First-principles data

Q: What does r2SCAN meta-GGA give for the (1 1 0) MnSc₂S₄ surface (Fd-3m, #227) (half a layer of S termination above half a layer of Sc, half a layer of S and MnScS₂)?
A: The moment within spheres of topmost atoms (Mn) is 4.14 μB.

Task: estimate the r2SCAN+U result for the (1 0 1) ZnNi₄O₅ surface (C2/m, #12) (ZnNi₄O₅ termination above ZnNi₄O₅).
Answer: moment within spheres of topmost atoms (Ni) 1.65 μB

Q: What does r2SCAN meta-GGA give for the (0 0 1) Cu₂CoSiS₄ surface (I-42m, #121) (half a layer of Cu termination above 2 S)?
A: The moment within spheres of topmost atoms (Co) is 2.30 μB.

Task: estimate the r2SCAN+U result for the (1 0 0) InMoO₄ surface (P2₁/c, #14) (O termination above Mo).
Answer: moment within spheres of topmost atoms (Mo) 0.41 μB

Task: estimate the r2SCAN+U result for the (110) surface of Fe2(OH)3Cl (C2/m) (ending in half a plane of Fe over H).
Answer: moment within spheres of topmost atoms (Fe) 3.30 μB

Q: What does r2SCAN+U give for the (101) surface of GdTi2O5 (Pbam) (ending in Ti over GdO2, pattern: 2 of 2 that end so)?
A: The moment within spheres of topmost atoms (Gd) is 6.84 μB and the moment within spheres of topmost atoms (Ti) is 0.43 μB.

Q: What does r2SCAN+U give for the (0 1 0) K₁₇Fe₅O₁₆ surface (Cm, #8) (K termination above K and O)?
A: The moment within spheres of topmost atoms (Fe) is 3.69 μB.

Q: What does r2SCAN meta-GGA give for the (110) surface of Sc2MnRh5B2 (P4/mbm) (ending in half a plane of Mn over ScRh2)?
A: The moment within spheres of topmost atoms (Mn) is 4.22 μB.

Task: estimate the r2SCAN meta-GGA result for the (1 2 1) SmNiO₃ surface (Pnma, #62) (4 O termination above O) (remark: 4f moments left out).
Answer: moment within spheres of topmost atoms (Ni) 0.85 μB

Q: What does r2SCAN meta-GGA give for the (11-20) Fe₃Co₂Al₃ surface (R3m, #160) (Fe₃Co₂Al₃ termination above Fe₃Co₂Al₃)?
A: The moment within spheres of topmost atoms (Co) is 1.44 μB.

Q: What does r2SCAN meta-GGA give for the (10-10) ScZrIn surface (P6₃/mmc, #194) (ScIn termination above 2 Zr)?
A: The moment within spheres of topmost atoms (Zr) is 0.51 μB.

Task: estimate the r2SCAN+U result for the (0 0 1) SrW₂O₆ surface (C2/m, #12) (half a layer of Sr termination above 3 O).
Answer: moment within spheres of topmost atoms (W) 0.43 μB

Q: What does r2SCAN meta-GGA give for the (1 0 0) triclinic CuWO₄ surface (half a layer of Cu termination above 2 O, 2 O, W, W, 2 O, 2 O and 2 Cu)?
A: The moment within spheres of topmost atoms (Cu) is 0.64 μB.

Task: estimate the r2SCAN meta-GGA result for the (111) surface of Ba2TiIrO6 (Fm-3m) (ending in half a plane of Ir over BaO3).
Answer: moment within spheres of topmost atoms (Ir) 0.32 μB

Q: What does r2SCAN meta-GGA give for the (1 0 0) CuAlTeO₆ surface (P4₂nm, #102) (3 O termination above CuAlTe, pattern: 2 of 2 that end so)?
A: The moment within spheres of topmost atoms (Cu) is 0.15 μB.

Q: What does r2SCAN meta-GGA give for the (001) surface of K2Cu3(SeO3)4 (P-1) (ending in Se over 2 O)?
A: The moment within spheres of topmost atoms (Cu) is 0.64 μB.

Q: What does r2SCAN+U give for the (1 1 0) FeSO₄ surface (Pnma, #62) (O termination above O)?
A: The moment within spheres of topmost atoms (Fe) is 3.40 μB.

Task: estimate the r2SCAN meta-GGA result for the (1 0 0) Ba₂GdNbO₆ surface (I4/m, #87) (O termination above O and Ba₂GdNbO₂).
Answer: moment within spheres of topmost atoms (Gd) 6.75 μB

Q: What does r2SCAN meta-GGA give for the (112) surface of La5MgRe3O16 (P-1) (ending in 2 O over O)?
A: The moment within spheres of topmost atoms (Re) is 0.01 μB.

Task: estimate the r2SCAN meta-GGA result for the (0 0 1) Ag₂Cu₂TeO₆ surface (C2/m, #12) (half a layer of Ag termination above 2 O).
Answer: moment within spheres of topmost atoms (Cu) 0.65 μB

Task: estimate the r2SCAN meta-GGA result for the (1 0 1) Ti₂VIn surface (P4/mmm, #123) (half a layer of V termination above Ti).
Answer: moment within spheres of topmost atoms (V) 2.32 μB

Task: estimate the r2SCAN meta-GGA result for the (0 0 1) Nb₂Co₇ surface (Fmmm, #69) (2 Co termination above Nb).
Answer: moment within spheres of topmost atoms (Co) 1.81 μB

Q: What does r2SCAN+U give for the (100) surface of MnTiSb2O8 (Cmmm) (ending in 2 O over MnTiSb2O4)?
A: The moment within spheres of topmost atoms (Mn) is 3.35 μB.

Task: estimate the r2SCAN+rVV10 result for the (0 0 1) Y₂CoC surface (Immm, #71) (Y termination above CoC).
Answer: moment within spheres of topmost atoms (Co) 1.17 μB